| Compound | Symmetry | System | Method | Remark | Result |
|---|---|---|---|---|---|
| reaction CuCl* + Al* → AlCl* + Cu* on Al-terminated θ-CuAl2(001) precovered with 15.7 Al per nm² | - | 1.46 nm² cell | optB88-vdW//rev-vdW-DF2 | the same calculation in rev-vdW-DF2 missed its lab check on clean surfaces' barriers; the surface itself rearranges; the clean surface's value is doubtful; the barrier may be too low, as DFT didn't follow the whole path; only an estimate, as no saddle converged | energy of the transition state less that on the clean surface, both relative to the gas -0.23 eV |
| amorphous Ga-Zn mixed oxide with a molar Ga-to-Zn ratio of 1:2 | - | O atom (neighbours Zn at 1.90 Å (which has 4 O), Zn at 1.91 Å (3 O), Zn at 1.93 Å (4 O); 2.94 Å from the defect) at an O vacancy holding two H (charge 0; as two H on metals; the missing O was bonded to 1 Ga and 3 Zn; nearest metals Zn at 1.6 Å, Ga at 1.9 Å, Zn at 1.9 Å, Zn at 3.0 Å and Zn at 3.2 Å) | HSE06 ΔSCF on r²SCAN geometries | not checked against measurements; a learned potential made the glass | core-level O 1s binding-energy shift (relative to its element's mean in the defect-free film) -1.24 eV |
| substitutional N on the O site in amorphous Ga-Zn-O (Ga:Zn = 2:1) | - | at an O site originally bonded to Ga at 1.85 Å, Ga at 1.90 Å, Ga at 1.90 Å | r2SCAN meta-GGA | a learned potential made the glass; not checked against measurements, and a related check on crystals missed; a single hole may be bound too weakly; one site in one model | effective correlation energy U -0.19 eV |
| single Mg atom on freestanding 1H-MoTe2 monolayer with one Te vacancy in the top Te layer | - | - | rev-vdW-DF2 on r²SCAN+rVV10 geometries | not checked against measurements; assumes that the spin changes freely | barrier to pass through the sheet from where it lands (from above) 2.97 eV; barrier to pass through the sheet from where it lands (from below) 1.36 eV |
| gas-phase dissociative attachment (e + SnCl2(OH)2 → OH + SnCl2(OH)⁻) | - | - | CCSD(T)//ωB97X-D3(BJ) | not checked against measurements | thermochemical threshold energy at 0 K -0.09 eV |
| S vacancy near the a-HfO2/monolayer-MoS2 interface | - | 1.5 Å into the monolayer MoS2 from interface 2, at a site bonded to 3 Mo | HSE06+D3(BJ) | one site in one model; this method missed its lab check | vertical level above valence band of monolayer MoS2 (charge +1 to 0) 0.40 eV; relaxation energy after the vertical transition (charge +1 to 0) 0.21 eV; mass-weighted displacement ΔQ between the charge states (+1/0) 3.8 amu^½ Å |
| Si(001)-2×1 surface without adsorbates | - | band of the bend of SiH bonded to two Cl and Ge (the higher in wavenumber of 2 such; one mode per cell) at the reacting site after the step SiH2Cl2(g) → SiHCl2* + H* (at neighbouring atoms of two dimers in one row (bare Ge and bare Ge)), 2.4 nm² cell | rev-vdW-DF2 | the product may have lower forms | harmonic wavenumber 741 cm-1 |
| a-In–Ga–Zn–O with cation ratio In:Ga:Zn = 1:1:2 | - | Zn atom (bonded to 4 O; to 5 O without the defect; 3.67 Å from the defect) at interstitial H (charge -1; as a hydroxyl; nearest metals Zn at 2.4 Å, Ga at 2.6 Å, Ga at 2.7 Å, Zn at 3.0 Å and Ga at 3.0 Å) | HSE06 on r²SCAN geometries | such values missed their lab check; a learned potential made the glass; metals trap two of the electrons, and in HSE06 such forms are almost never as stable as charge +1 | quadrupole coupling C_Q of ⁶⁷Zn -30.7 MHz |
| PO adsorbed on Al-terminated Al3Ti(110) | - | - | rev-vdW-DF2 | this method missed its lab check | formation energy (against H2O(g), PH3(g) and H2(g)) -1.19 eV |
| cubic Ta | Im-3m, no. 229 | freestanding 3.98-nm-thick (110)-oriented thin film, 17 atomic layers, 300 K, current along [001] | PBEsol on rescaled r²SCAN geometries | not checked against measurements | ballistic conductance per width 88.2 G₀/nm; ballistic conductance per cross-sectional area 1.73 ×10¹⁵ S/m²; ratio to the bulk's ballistic conductance per area 0.936; ratio to the bulk's conductivity (at the same constant relaxation time) 0.864 |
| CH3N(CH3)CH2CH2NCH3 on the mixed nickel/silicon-terminated NiSi (111) surface | - | - | optB88-vdW//rev-vdW-DF2 | the same calculation in rev-vdW-DF2 missed its lab check | formation energy (against CH4(g), NH3(g) and H2(g)) 2.92 eV |
| sp²-bonded amorphous BN with a single Ga interstitial | - | Fermi level at mid-gap | r²SCAN+rVV10 on r²SCAN geometries | not checked against measurements; the glass is a bond-switching model | most stable charge state 1 e |
| dissociation of adsorbed HCN into adsorbed CH and N on the Al/Ni-terminated NiAl(110) surface | - | - | RPBE//rev-vdW-DF2 | - | activation barrier from the adsorbed reactant 1.31 eV; energy of the transition state relative to the gas-phase reactant 0.90 eV |
| zincblende SiGe | - | vacancy-P pair (VSi–PGe), an ordered alloy, charge -1, spin 1, about C3v symmetry, nucleus: Si with 4 Ge at 2.40 Å, 6.17 Å from the atom with the most spin, mean of 3 alike | PBEsol on HSE06 geometries | the ground state is unsure | net spin on the atom (in its Voronoi cell) 0.012 electrons |
| β-Ga2O3 twin boundary with twin plane (110) | - | - | HSE06 hybrid DFT | from thin grains and few k-points, so it can be tenths of an eV off; a lower structure may exist | calculated band gap 3.97 eV; highest occupied level relative to the bulk valence band maximum 0.16 eV; lowest empty level relative to the bulk conduction band minimum -0.03 eV |
| HfSi2 | Cmcm | Hf vacancy | r²SCAN + dilute-defect thermodynamics | this method missed its lab check on diffusion in compounds | effective (Arrhenius) formation energy at 300 °C (stoichiometric crystal) 0.63 eV; effective (Arrhenius) formation energy at 300 °C (0.2 at.% excess Hf) 1.89 eV; effective (Arrhenius) formation energy at 300 °C (0.2 at.% excess Si) 0.00 eV |